First-principles data

formula  case  functional  remark  Zr 3d5/2 binding energy (referenced to the vacuum level of the adsorbate-free surface, calibrated to one measured line) [eV]
clean (-111)-oriented monoclinic ZrO2 surface  surface Zr atom (bonded to 6 O, and to Cl of the adsorbate; 1.3 Å below the adsorbate-free surface's top heavy atom; one of 2 alike) beside reacted SiH3Cl (split into SiH3 (on O) and Cl (on Zr)), θ = 0.75 nm⁻²  PBEsol ΔSCF on r²SCAN+rVV10 geometries  its lab check passed, but had no case like this; its calibration, in a metal, may not carry over; other products may be lower; less sure for a transition metal in a compound  186.48